Simulation summary

Crystal, Space group, Functional, Remark, Enthalpy of formation [eV/atom]
Al3As2Sb, Immm, SCAN+rVV10, doubtful: it includes the strain energy of another functional's geometry, -0.1
Ti2Mo2AgCu5, P4mm, r2SCAN+rVV10, doubtful: it includes the strain energy of another functional's geometry, 0.1
Nb3TeSe5, Cm, rVV10, -, -0.7
TaIr, P4/nmm, HSE, doubtful: it includes the strain energy of another functional's geometry, -0.5